First-principles data

compound  system  theory  remark  isotropic HFCC of magnesium-25 [MHz]  anisotropic ²⁵Mg hyperfine coupling constant b (A∥ = a + 2b) [MHz]
MgO (magnesia)  substitutional Sn on the Mg site (SnMg), charge +1, spin 1/2, about Oh symmetry, nucleus: Mg with 6 O at 2.06 to 2.11 Å, 4.25 Å from the atom with the most spin, mean of 6 alike  DD-PBE0 on HSE06 geometries  this charge is never the stable one; the isotropic part lacks core polarization  -5.08  -0.35